First-principles data

Within DFT (r2SCAN), the aluminum zirconium oxide Al2ZrO5 (space group Cmcm, #63) is found to have a reciprocal of the direction-averaged inverse hole effective mass of 1.183 m_e.
Within DFT-PBEsol, Pb6S2Te3Se (space group C2, #5) (remark: doubtful: the gap is so narrow that the bands may be inverted) is found to have a reciprocal of the direction-averaged inverse hole effective mass of 0.101 m_e.
K2HSBr (space group P21/m, #11) was studied in mBEEF (remark: doubtful), where its reciprocal of the direction-averaged inverse hole effective mass equals 2.401 m_e.
An isolated sheet of Ga2TeS (space group C2/m, #12) (1 layer) was studied in rVV10, where its reciprocal of the direction-averaged inverse hole effective mass equals 2.894 m_e.
Within rVV10+SOC, CdSbSe2I (space group C2/m, #12) is found to have a reciprocal of the direction-averaged inverse hole effective mass of 0.721 m_e.
Within DFT (r2SCAN), the potassium lithium scandium antimonide KLi2ScSb2 (space group C2/m, #12) is found to have a reciprocal of the direction-averaged inverse hole effective mass of 0.379 m_e.
Within HSE06+D3, a sheet of RhClI2 (space group C2/m) (1 layer) (remark: doubtful) is found to have a reciprocal of the direction-averaged inverse hole effective mass of 4.333 m_e.
the potassium scandium fluoride K3ScF6 (space group C2/m, #12) was studied in DFT-PBEsol (remark: doubtful), where its reciprocal of the direction-averaged inverse hole effective mass equals 6.859 m_e.
Within MS0, the magnesium zinc selenide MgZnSe2 (space group Pmc21, #26) is found to have a reciprocal of the direction-averaged inverse hole effective mass of 0.465 m_e.
Within TASK, Ag2TeI6 (space group R-3, #148) (remark: doubtful) is found to have a reciprocal of the direction-averaged inverse hole effective mass of 1.012 m_e.
Within OFR2, Al2La2SiGeO10 (space group C2, #5) (remark: doubtful) is found to have a reciprocal of the direction-averaged inverse hole effective mass of 3.052 m_e.
A sheet of Hf2S3Se (space group Pm) (3 layers) was studied in GAM, where its reciprocal of the direction-averaged inverse hole effective mass equals 0.246 m_e.
Within rev-vdW-DF2, Bi6Se2S4Te3 (space group Cm) is found to have a reciprocal of the direction-averaged inverse hole effective mass of 0.512 m_e and an enthalpy of mixing ΔH_mix from the R3m end members Bi2Se2Te and Bi2S2Te of 4.072 meV per atom.
the indium gallium aluminum phosphide InGaAl4P6 (space group P1, #1) was studied in DFT-PBEsol, where its reciprocal of the direction-averaged inverse hole effective mass equals 0.302 m_e, its polycrystalline shear modulus in the Voigt-Reuss-Hill approximation equals 44.17 GPa, its E_VRH equals 112.5 GPa, its largest normal-mode wavenumber at the simulation cell's Brillouin-zone center equals 444.8 cm^-1, its enthalpy of mixing ΔH_mix from the Cc end members InAl2P3 and GaAl2P3 equals 4.446 meV per atom and its Poisson's ratio (Voigt–Reuss–Hill average) equals 0.274.
An isolated sheet of SnGeS2Se2 (space group P21/m, #11) (1 layer) was studied in rVV10, where its reciprocal of the direction-averaged inverse hole effective mass equals 0.709 m_e.
Within MGGAC, MgZnGaPN4 (space group Pc) is found to have a reciprocal of the direction-averaged inverse hole effective mass of 1.344 m_e.
AuGaSe2 (space group Pna21) was studied in DFT-PBEsol, where its reciprocal of the direction-averaged inverse hole effective mass equals 0.989 m_e.
Within DFT (LDA), Ca7Ba2Se3Te6 (space group Cm, #8) is found to have a reciprocal of the direction-averaged inverse hole effective mass of 0.342 m_e and an enthalpy of mixing ΔH_mix from the P-3m1 end members Ca3SeTe2 and Ba3SeTe2 of 36.60 meV per atom.
Ga3SeS2 (space group Cm, #8) was studied in DFT (LDA), where its reciprocal of the direction-averaged inverse hole effective mass equals 0.336 m_e.
Within r2SCAN+rVV10, wolframite-type GaTaO4 (space group P2/c) (remark: doubtful) is found to have a reciprocal of the direction-averaged inverse hole effective mass of 2.066 m_e.
Within AM05, Sr2Cu2OSeF2 (space group P4mm) (remark: doubtful) is found to have a reciprocal of the direction-averaged inverse hole effective mass of 0.739 m_e.
Within DFT-PBEsol, Mg2Sr3BaSi4O14 (space group Cm, #8) (remark: doubtful) is found to have a reciprocal of the direction-averaged inverse hole effective mass of 3.310 m_e.
Cd4BeSe4S (space group I-4, #82) was studied in DFT (r2SCAN), where its reciprocal of the direction-averaged inverse hole effective mass equals 0.311 m_e, its polycrystalline shear modulus in the Voigt-Reuss-Hill approximation equals 20.54 GPa, its E_VRH equals 55.16 GPa, its elastic stiffness constant C11 equals 79.85 GPa, its elastic stiffness constant C12 equals 43.67 GPa and its elastic stiffness constant C13 equals 50.34 GPa.
W4Bi2AgNaO16 (space group Cm, #8) was studied in DFT-PBEsol (remark: doubtful: two programs disagree under PBEsol), where its reciprocal of the direction-averaged inverse hole effective mass equals 3.209 m_e.
An isolated sheet of CdPb3SSe3 (space group Imm2, #44) (1 layer) was studied in optB88-vdW, where its reciprocal of the direction-averaged inverse hole effective mass equals 0.383 m_e.
SnPbSSe (space group Cm, #8) was studied in DFT (r2SCAN), where its reciprocal of the direction-averaged inverse hole effective mass equals 0.125 m_e.
Rb4Zn2PbSn (space group Amm2) was studied in DFT-PBEsol, where its reciprocal of the direction-averaged inverse hole effective mass equals 0.971 m_e, its polycrystalline shear modulus in the Voigt-Reuss-Hill approximation equals 6.34 GPa, its E_VRH equals 16.45 GPa, its Poisson's ratio (Voigt–Reuss–Hill average) equals 0.297, its longitudinal sound speed in the polycrystalline material equals 2.259 km s⁻¹ and its S-wave velocity of the polycrystalline material equals 1.214 km s⁻¹.
CaMg5Se6 (space group P31m) was studied in DFT (r2SCAN), where its reciprocal of the direction-averaged inverse hole effective mass equals 0.689 m_e.
Within TM, AuTlThSeS2 (space group Cmcm, #63) is found to have a reciprocal of the direction-averaged inverse hole effective mass of 0.723 m_e and a 50th-percentile optical transition energy of 4.315 eV.
PbMgSSe (space group P-6m2, #187) was studied in SCAN, where its reciprocal of the direction-averaged inverse hole effective mass equals 0.342 m_e.
Al2GaIn3As2P4 (space group Cm, #8) was studied in DFT (r2SCAN), where its reciprocal of the direction-averaged inverse hole effective mass equals 0.227 m_e and its enthalpy of mixing ΔH_mix from the Cm end members In3GaAl2As6 and In3GaAl2P6 equals 0.200 meV per atom.
Within hybrid DFT (HSE06), K2Mg2AsBi (space group P4mm) (remark: doubtful) is found to have a reciprocal of the direction-averaged inverse hole effective mass of 0.494 m_e.